First-principles data

Task: estimate the r²SCAN result for monoclinic Nb<sub>2</sub>V<sub>4</sub>C<sub>3</sub>P<sub>3</sub> (C2/c).
Answer: ω<sub>p</sub> 3.48 eV, √⟨v_F²⟩ 3.64 ×10⁵ m/s, ρ<sub>0λ</sub> product 15.6 ×10⁻¹⁶ Ω m², minimum plasma frequency 3.34 eV, maximum Drude plasma frequency 3.68 eV and figure of merit ρλ along the optimal transport axis 14.6 ×10⁻¹⁶ Ω m²

Task: estimate the r²SCAN result for tetragonal Y<sub>4</sub>BSeS<sub>2</sub> (I-4m2).
Answer: ω<sub>p</sub> 3.40 eV, √⟨v_F²⟩ 6.33 ×10⁵ m/s, ρ<sub>0λ</sub> product 27.9 ×10⁻¹⁶ Ω m², minimum plasma frequency 2.83 eV, maximum Drude plasma frequency 3.65 eV and figure of merit ρλ along the optimal transport axis 25.3 ×10⁻¹⁶ Ω m²

Q: What does r²SCAN give for Fe3NiP4 (Pm)?
A: The ω<sub>p</sub> is 2.39 eV, the √⟨v_F²⟩ is 3.19 ×10⁵ m/s, the ρ<sub>0λ</sub> product is 31.1 ×10⁻¹⁶ Ω m², the minimum plasma frequency is 2.20 eV, the maximum Drude plasma frequency is 2.58 eV and the figure of merit ρλ along the optimal transport axis is 28.4 ×10⁻¹⁶ Ω m².

Task: estimate the r²SCAN result for CaIrGe2Si (I4mm).
Answer: ω<sub>p</sub> 4.50 eV, √⟨v_F²⟩ 6.66 ×10⁵ m/s, ρ<sub>0λ</sub> product 17.1 ×10⁻¹⁶ Ω m², minimum plasma frequency 4.09 eV, maximum Drude plasma frequency 5.22 eV and figure of merit ρλ along the optimal transport axis 12.3 ×10⁻¹⁶ Ω m²

Task: estimate the r²SCAN result for CaMg2Pd2 (I4/mmm).
Answer: ω<sub>p</sub> 5.62 eV, √⟨v_F²⟩ 8.74 ×10⁵ m/s, ρ<sub>0λ</sub> product 14.3 ×10⁻¹⁶ Ω m², minimum plasma frequency 5.19 eV, maximum Drude plasma frequency 6.38 eV and figure of merit ρλ along the optimal transport axis 11.5 ×10⁻¹⁶ Ω m²

Task: estimate the r²SCAN result for orthorhombic La<sub>12</sub>Ni<sub>5</sub>Al (Immm).
Answer: ω<sub>p</sub> 2.03 eV, √⟨v_F²⟩ 2.31 ×10⁵ m/s, ρ<sub>0λ</sub> product 29.5 ×10⁻¹⁶ Ω m², minimum plasma frequency 1.97 eV, maximum Drude plasma frequency 2.11 eV and figure of merit ρλ along the optimal transport axis 26.9 ×10⁻¹⁶ Ω m²

Q: What does r²SCAN give for tetragonal CrMn<sub>2</sub>Pt (P4/mmm)?
A: The ω<sub>p</sub> is 4.46 eV, the √⟨v_F²⟩ is 5.70 ×10⁵ m/s, the ρ<sub>0λ</sub> product is 15.0 ×10⁻¹⁶ Ω m², the minimum plasma frequency is 3.81 eV, the maximum Drude plasma frequency is 5.54 eV and the figure of merit ρλ along the optimal transport axis is 10.1 ×10⁻¹⁶ Ω m².

Q: What does r²SCAN give for tetragonal CaCoIrP<sub>2</sub> (I-4m2)?
A: The ω<sub>p</sub> is 2.86 eV, the √⟨v_F²⟩ is 3.75 ×10⁵ m/s, the ρ<sub>0λ</sub> product is 24.3 ×10⁻¹⁶ Ω m², the minimum plasma frequency is 2.54 eV, the maximum Drude plasma frequency is 3.40 eV and the figure of merit ρλ along the optimal transport axis is 18.2 ×10⁻¹⁶ Ω m².